AuBa2Cu in Amm2 | DFT (r2SCAN) | formation energy -0.39 eV/atom
BaCa2P2 in P-3m1 | DFT (r2SCAN) | formation energy -1.35 eV/atom
YRuP in P-62m | DFT (r2SCAN) | formation energy -1.20 eV/atom
BaHfAs2O8 in P-3 | MACE-MPA-0+D3(BJ) (machine-learned potential) | formation energy -2.41 eV/atom